An In atom (bonded to 5 O; to 6 O without the defect; 2.52 Å from the defect) at an O vacancy holding one H (charge +1; as H on metal; the missing O was bonded to 2 In, 1 Ga and 1 Zn; nearest metals Ga at 1.6 Å, Zn at 2.1 Å, In at 2.4 Å, In at 2.5 Å and Ga at 3.2 Å) in amorphous In-Ga-Zn oxide (In:Ga:Zn = 4:1:1) was studied in r2SCAN meta-GGA (remark: not checked against measurements; a learned potential made the glass; without the cell's charged background, about 0.2 eV higher per unit of positive charge; with the core hole its sign may differ), where its initial-state In 1s core-level binding energy shift relative to the In average in the defect-free film equals 0.48 eV and its initial-state chemical shift of the In 1s XPS binding energy from the same atom's defect-free value equals 0.42 eV.
Within r2SCAN meta-GGA, an In atom (bonded to 6 O; 2.59 Å from the defect) at an O vacancy holding two H (charge +2; as one H on metal and a hydroxyl; the missing O was bonded to 2 In and 1 Ga; nearest metals Ga at 1.8 Å, In at 2.3 Å, In at 2.4 Å, Zn at 3.4 Å and Zn at 3.7 Å) in non-crystalline In–Ga–Zn oxide with [In]:[Ga]:[Zn] = 5:1:6 (remark: not checked against measurements; a learned potential made the glass; without the cell's charged background, about 0.2 eV higher per unit of positive charge; with the core hole its sign may differ) is found to have an initial-state In 1s core-level binding energy shift relative to the In average in the defect-free film of -0.10 eV and an initial-state chemical shift of the In 1s XPS binding energy from the same atom's defect-free value of -0.05 eV.
Within r2SCAN meta-GGA, an In atom (bonded to 5 O; to 4 O without the defect; 2.54 Å from the defect) at interstitial H (charge -1; as a hydroxyl; nearest metals In at 2.5 Å, In at 2.6 Å, In at 2.8 Å, In at 2.9 Å and In at 3.0 Å) in In2O3 (amorphous) (remark: not checked against measurements; a learned potential made the glass; it may ionize in a larger cell; metals trap two of the electrons, and in HSE06 such forms are almost never as stable as charge +1; includes a lasting rearrangement of the glass; without the cell's charged background, about 0.2 eV higher per unit of positive charge; with the core hole its sign may differ) is found to have an initial-state In 1s core-level binding energy shift relative to the In average in the defect-free film of 0.17 eV and an initial-state chemical shift of the In 1s XPS binding energy from the same atom's defect-free value of -0.17 eV.
An In atom (bonded to 5 O and 1 H; to 6 O without the defect; 2.16 Å from the defect) at an O vacancy holding one H (charge +1; as H on metal; the missing O was bonded to 2 In, 1 Ga and 1 Zn; nearest metals Ga at 1.7 Å, In at 2.2 Å, In at 2.5 Å, Zn at 2.5 Å and Ga at 3.2 Å) in non-crystalline In–Ga–Zn oxide with [In]:[Ga]:[Zn] = 2:1:3 was studied in r2SCAN meta-GGA (remark: not checked against measurements; a learned potential made the glass; without the cell's charged background, about 0.2 eV higher per unit of positive charge; with the core hole its sign may differ), where its initial-state In 1s core-level binding energy shift relative to the In average in the defect-free film equals 0.07 eV and its initial-state chemical shift of the In 1s XPS binding energy from the same atom's defect-free value equals 0.12 eV.
Within r2SCAN meta-GGA, an In atom (bonded to 6 O; 3.61 Å from the defect) at an O vacancy (charge +2; the missing O was bonded to 3 Ga; nearest metals Ga at 1.6 Å, Ga at 2.3 Å, Ga at 3.0 Å, Ga at 3.2 Å and Ga at 3.3 Å) in non-crystalline In–Ga–Zn oxide with [In]:[Ga]:[Zn] = 1:4:1 (remark: not checked against measurements; a learned potential made the glass; includes a lasting rearrangement of the glass; without the cell's charged background, about 0.2 eV higher per unit of positive charge; with the core hole its sign may differ) is found to have an initial-state In 1s core-level binding energy shift relative to the In average in the defect-free film of 0.28 eV and an initial-state chemical shift of the In 1s XPS binding energy from the same atom's defect-free value of 0.23 eV.
An In atom (bonded to 6 O; 3.64 Å from the defect) at interstitial H (charge -1; as H on metal; nearest metals Ga at 1.7 Å, In at 2.1 Å, In at 2.1 Å, In at 2.9 Å and Ga at 3.2 Å) in non-crystalline In–Ga–Zn oxide with [In]:[Ga]:[Zn] = 3:2:1 was studied in r2SCAN meta-GGA (remark: not checked against measurements; a learned potential made the glass; usually not the lowest form at this charge; without the cell's charged background, about 0.2 eV higher per unit of positive charge; with the core hole its sign may differ), where its initial-state In 1s core-level binding energy shift relative to the In average in the defect-free film equals 0.16 eV and its initial-state chemical shift of the In 1s XPS binding energy from the same atom's defect-free value equals -0.05 eV.
Within r2SCAN meta-GGA, an In atom (bonded to 6 O; 3.78 Å from the defect) at an O vacancy holding one H (charge -1; as H on metal; the missing O was bonded to 3 In and 1 Ga; nearest metals Ga at 1.8 Å, In at 2.2 Å, In at 2.4 Å, In at 2.5 Å and Ga at 3.4 Å) in non-crystalline In–Ga–Zn oxide with [In]:[Ga]:[Zn] = 2:1:2 (remark: not checked against measurements; a learned potential made the glass; it may ionize in a larger cell; metals trap two of the electrons, and in HSE06 such forms are almost never as stable as charge +1; without the cell's charged background, about 0.2 eV higher per unit of positive charge; with the core hole its sign may differ) is found to have an initial-state In 1s core-level binding energy shift relative to the In average in the defect-free film of -0.01 eV and an initial-state chemical shift of the In 1s XPS binding energy from the same atom's defect-free value of -0.08 eV.
Within r2SCAN meta-GGA, an In atom (bonded to 6 O; to 5 O without the defect; 3.61 Å from the defect) at interstitial H (charge -1; as H on metal; nearest metals Ga at 1.6 Å, In at 2.4 Å, In at 3.1 Å, In at 3.3 Å and Ga at 3.6 Å) in non-crystalline In-Ga oxide of metal composition In:Ga = 3:1 (remark: not checked against measurements; a learned potential made the glass; usually not the lowest form at this charge; includes a lasting rearrangement of the glass; without the cell's charged background, about 0.2 eV higher per unit of positive charge; with the core hole its sign may differ) is found to have an initial-state In 1s core-level binding energy shift relative to the In average in the defect-free film of -0.42 eV and an initial-state chemical shift of the In 1s XPS binding energy from the same atom's defect-free value of -0.51 eV.